First-principles data

According to r2SCAN+rVV10, SiAlZrYON glass (27 at.% Si, 5 at.% Al, 3.5 at.% Zr, 3.1 at.% Y, 38.1 at.% O and 23.3 at.% N) (remark: a learned potential made the glass) has a harmonic cV at 100 K of 0.200 J g⁻¹ K⁻¹, a harmonic cV at 150 K of 0.334 J g⁻¹ K⁻¹, a harmonic cV at 200 K of 0.451 J g⁻¹ K⁻¹, a harmonic cV at 250 K of 0.549 J g⁻¹ K⁻¹, a harmonic cV at room temperature of 0.630 J g⁻¹ K⁻¹ and a harmonic cV at 400 K of 0.749 J g⁻¹ K⁻¹.
According to r2SCAN, non-crystalline Ni-B-W-Ta (25 at.% B, 17 at.% W and 8 at.% Ta, balance Ni) (remark: a learned potential made the glass) has a harmonic cV at 100 K of 0.150 J g⁻¹ K⁻¹, a harmonic cV at 150 K of 0.203 J g⁻¹ K⁻¹, a harmonic cV at 200 K of 0.237 J g⁻¹ K⁻¹, a harmonic cV at 250 K of 0.258 J g⁻¹ K⁻¹, a harmonic cV at room temperature of 0.273 J g⁻¹ K⁻¹ and a harmonic cV at 400 K of 0.291 J g⁻¹ K⁻¹.
According to r2SCAN+rVV10, titanium niobium scandium zirconium oxide glass (Nb/(Ti+Nb+Sc+Zr) = 0.23, Sc/(Ti+Nb+Sc+Zr) = 0.1, Zr/(Ti+Nb+Sc+Zr) = 0.05) (remark: a learned potential made the glass) has a harmonic cV at 500 K of 0.723 J g⁻¹ K⁻¹ and a harmonic cV at 600 K of 0.750 J g⁻¹ K⁻¹.
At the r2SCAN+rVV10 level, amorphous Si72B28 oxynitride with 51% N (remark: a learned potential made the glass) shows a harmonic cV at 100 K of 0.214 J g⁻¹ K⁻¹, a harmonic cV at 150 K of 0.369 J g⁻¹ K⁻¹, a harmonic cV at 200 K of 0.510 J g⁻¹ K⁻¹, a harmonic cV at 250 K of 0.634 J g⁻¹ K⁻¹, a harmonic cV at room temperature of 0.741 J g⁻¹ K⁻¹ and a harmonic cV at 400 K of 0.907 J g⁻¹ K⁻¹.
At the r2SCAN+rVV10 level, Hf-Si-O glass (cation ratio Hf:Si = 59:41) (remark: a learned potential made the glass) shows a harmonic cV at 100 K of 0.140 J g⁻¹ K⁻¹, a harmonic cV at 150 K of 0.210 J g⁻¹ K⁻¹, a harmonic cV at 200 K of 0.266 J g⁻¹ K⁻¹, a harmonic cV at 250 K of 0.310 J g⁻¹ K⁻¹, a harmonic cV at room temperature of 0.345 J g⁻¹ K⁻¹ and a harmonic cV at 400 K of 0.395 J g⁻¹ K⁻¹.
At the r2SCAN level, non-crystalline W-Si (39 at.% Si, balance W) (remark: a learned potential made the glass) shows a harmonic cV at 100 K of 0.111 J g⁻¹ K⁻¹, a harmonic cV at 150 K of 0.144 J g⁻¹ K⁻¹, a harmonic cV at 200 K of 0.164 J g⁻¹ K⁻¹, a harmonic cV at 250 K of 0.175 J g⁻¹ K⁻¹, a harmonic cV at room temperature of 0.182 J g⁻¹ K⁻¹ and a harmonic cV at 400 K of 0.191 J g⁻¹ K⁻¹.
At the r2SCAN+rVV10 level, Te-S-Ge glass (34 at.% S and 16 at.% Ge, balance Te) (remark: a learned potential made the glass; the alloy has partly unmixed) shows a harmonic cV at 100 K of 0.196 J g⁻¹ K⁻¹, a harmonic cV at 150 K of 0.231 J g⁻¹ K⁻¹, a harmonic cV at 200 K of 0.251 J g⁻¹ K⁻¹, a harmonic cV at 250 K of 0.262 J g⁻¹ K⁻¹, a harmonic cV at room temperature of 0.270 J g⁻¹ K⁻¹ and a harmonic cV at 400 K of 0.278 J g⁻¹ K⁻¹.
At the r2SCAN+rVV10 level, B₀.₀₅₉C₀.₉₄₁:H glass (15 at.% H, 1.950 g/cc) (remark: a learned potential made the glass) shows a harmonic cV at 100 K of 0.173 J g⁻¹ K⁻¹, a harmonic cV at 150 K of 0.333 J g⁻¹ K⁻¹, a harmonic cV at 200 K of 0.509 J g⁻¹ K⁻¹, a harmonic cV at 250 K of 0.687 J g⁻¹ K⁻¹, a harmonic cV at room temperature of 0.859 J g⁻¹ K⁻¹ and a harmonic cV at 400 K of 1.17 J g⁻¹ K⁻¹.
At the r2SCAN+rVV10 level, zinc germanium silicon oxide glass (Ge/(Zn+Ge+Si) = 0.26, Si/(Zn+Ge+Si) = 0.24) (remark: a learned potential made the glass) shows a harmonic cV at 500 K of 0.652 J g⁻¹ K⁻¹ and a harmonic cV at 600 K of 0.680 J g⁻¹ K⁻¹.
According to r2SCAN+rVV10, ITZO glass (In:Sn:Zn = 38:35:27) (remark: a learned potential made the glass) has a harmonic cV at 100 K of 0.175 J g⁻¹ K⁻¹, a harmonic cV at 150 K of 0.253 J g⁻¹ K⁻¹, a harmonic cV at 200 K of 0.313 J g⁻¹ K⁻¹, a harmonic cV at 250 K of 0.357 J g⁻¹ K⁻¹, a harmonic cV at room temperature of 0.389 J g⁻¹ K⁻¹ and a harmonic cV at 400 K of 0.428 J g⁻¹ K⁻¹.
According to r2SCAN, non-crystalline W-Ta (21 at.% Ta, balance W) (remark: a learned potential made the glass; some cells are partly ordered) has a harmonic cV at 100 K of 0.0996 J g⁻¹ K⁻¹, a harmonic cV at 150 K of 0.117 J g⁻¹ K⁻¹, a harmonic cV at 200 K of 0.125 J g⁻¹ K⁻¹, a harmonic cV at 250 K of 0.129 J g⁻¹ K⁻¹, a harmonic cV at room temperature of 0.131 J g⁻¹ K⁻¹ and a harmonic cV at 400 K of 0.133 J g⁻¹ K⁻¹.
At the r2SCAN+rVV10 level, Te-S-Sn glass (17 at.% S and 9 at.% Sn, balance Te) (remark: a learned potential made the glass) shows a harmonic cV at 100 K of 0.179 J g⁻¹ K⁻¹, a harmonic cV at 150 K of 0.200 J g⁻¹ K⁻¹, a harmonic cV at 200 K of 0.210 J g⁻¹ K⁻¹, a harmonic cV at 250 K of 0.215 J g⁻¹ K⁻¹, a harmonic cV at room temperature of 0.218 J g⁻¹ K⁻¹ and a harmonic cV at 400 K of 0.221 J g⁻¹ K⁻¹.
At the r2SCAN+rVV10 level, amorphous Ge28Te72 (remark: a learned potential made the glass) shows a harmonic cV at 500 K of 0.220 J g⁻¹ K⁻¹ and a harmonic cV at 600 K of 0.221 J g⁻¹ K⁻¹.
According to r2SCAN+rVV10, Te-Ge-Se glass (26 at.% Ge and 7 at.% Se, balance Te) (remark: a learned potential made the glass) has a harmonic cV at 100 K of 0.179 J g⁻¹ K⁻¹, a harmonic cV at 150 K of 0.202 J g⁻¹ K⁻¹, a harmonic cV at 200 K of 0.212 J g⁻¹ K⁻¹, a harmonic cV at 250 K of 0.217 J g⁻¹ K⁻¹, a harmonic cV at room temperature of 0.220 J g⁻¹ K⁻¹ and a harmonic cV at 400 K of 0.223 J g⁻¹ K⁻¹.
At the r2SCAN+rVV10 level, Se-S-Ge glass (16 at.% S and 9 at.% Ge, balance Se) (remark: a learned potential made the glass) shows a harmonic cV at 500 K of 0.343 J g⁻¹ K⁻¹ and a harmonic cV at 600 K of 0.346 J g⁻¹ K⁻¹.
At the r2SCAN level, amorphous W51Y20Zr17Al12 (remark: a learned potential made the glass) shows a harmonic cV at 500 K of 0.188 J g⁻¹ K⁻¹ and a harmonic cV at 600 K of 0.189 J g⁻¹ K⁻¹.
According to r2SCAN+rVV10, aluminum magnesium boron titanium oxide glass (Mg/(Al+Mg+B+Ti) = 0.17, B/(Al+Mg+B+Ti) = 0.14, Ti/(Al+Mg+B+Ti) = 0.08) (remark: a learned potential made the glass) has a harmonic cV at 500 K of 1.02 J g⁻¹ K⁻¹ and a harmonic cV at 600 K of 1.08 J g⁻¹ K⁻¹.
According to r2SCAN+rVV10, (Ga₀.₆₆In₀.₃₄)₂O₃ glass (remark: a learned potential made the glass) has a harmonic cV at 500 K of 0.510 J g⁻¹ K⁻¹ and a harmonic cV at 600 K of 0.527 J g⁻¹ K⁻¹.
At the r2SCAN+rVV10 level, Si₀.₇₇N₀.₂₃:H glass (26 at.% H, 2.455 g/cc) (remark: a learned potential made the glass) shows a harmonic cV at 100 K of 0.268 J g⁻¹ K⁻¹, a harmonic cV at 150 K of 0.436 J g⁻¹ K⁻¹, a harmonic cV at 200 K of 0.582 J g⁻¹ K⁻¹, a harmonic cV at 250 K of 0.702 J g⁻¹ K⁻¹, a harmonic cV at room temperature of 0.797 J g⁻¹ K⁻¹ and a harmonic cV at 400 K of 0.934 J g⁻¹ K⁻¹.
According to r2SCAN+rVV10, lanthanum titanium oxide glass (Ti/(La+Ti) = 0.37) (remark: a learned potential made the glass) has a harmonic cV at 500 K of 0.462 J g⁻¹ K⁻¹ and a harmonic cV at 600 K of 0.474 J g⁻¹ K⁻¹.
According to r2SCAN+rVV10, titanium niobium tantalum oxide glass (Nb/(Ti+Nb+Ta) = 0.27, Ta/(Ti+Nb+Ta) = 0.06) (remark: a learned potential made the glass) has a harmonic cV at 100 K of 0.212 J g⁻¹ K⁻¹, a harmonic cV at 150 K of 0.335 J g⁻¹ K⁻¹, a harmonic cV at 200 K of 0.433 J g⁻¹ K⁻¹, a harmonic cV at 250 K of 0.507 J g⁻¹ K⁻¹, a harmonic cV at room temperature of 0.562 J g⁻¹ K⁻¹ and a harmonic cV at 400 K of 0.634 J g⁻¹ K⁻¹.
At the r2SCAN+rVV10 level, hafnium silicon aluminum oxide glass (Si/(Hf+Si+Al) = 0.37, Al/(Hf+Si+Al) = 0.23) (remark: a learned potential made the glass) shows a harmonic cV at 500 K of 0.510 J g⁻¹ K⁻¹ and a harmonic cV at 600 K of 0.535 J g⁻¹ K⁻¹.
According to r2SCAN+rVV10, amorphous Sb51Si13Te36 (remark: a learned potential made the glass) has a harmonic cV at 100 K of 0.171 J g⁻¹ K⁻¹, a harmonic cV at 150 K of 0.193 J g⁻¹ K⁻¹, a harmonic cV at 200 K of 0.204 J g⁻¹ K⁻¹, a harmonic cV at 250 K of 0.210 J g⁻¹ K⁻¹, a harmonic cV at room temperature of 0.214 J g⁻¹ K⁻¹ and a harmonic cV at 400 K of 0.218 J g⁻¹ K⁻¹.
At the r2SCAN+rVV10 level, zirconium lanthanum oxide glass (Zr₀.₉₂La₀.₀₈O₁.₉₆) (remark: a learned potential made the glass) shows a harmonic cV at 500 K of 0.525 J g⁻¹ K⁻¹ and a harmonic cV at 600 K of 0.542 J g⁻¹ K⁻¹.